Computed values

| compound | symmetry | case | theory | remark | result |
|---|---|---|---|---|---|
| Ru1 Te1 Ti1 | F-43m | +3% (111) biaxial strain | PET-OMAD-S (machine-learned potential) | - | energy relative to the unstrained cell 16.29 meV/atom; mean in-plane stress, positive in tension 5.254 GPa |
| AuCoAs2 | P-3m1 | +3% biaxial strain in the (10-10) plane | PET-MAD-S 1.6 (machine-learned potential) | doubtful: the cell's symmetry or starting geometry may have kept it from a lower structure | energy relative to the unstrained cell 8.261 meV/atom |
| NbMo | Cmmm | +1.5% biaxial strain in the (100) plane | PET-OMat-S (machine-learned potential) | - | energy relative to the unstrained cell 8.039 meV/atom; mean in-plane stress, positive in tension 5.021 GPa |
| Y2VPO8 | I-4m2 | -3% biaxial strain in the (001) plane, other dimensions held | r2SCAN | - | energy relative to the unstrained cell 25.32 meV/atom; mean in-plane stress, positive in tension -11.17 GPa |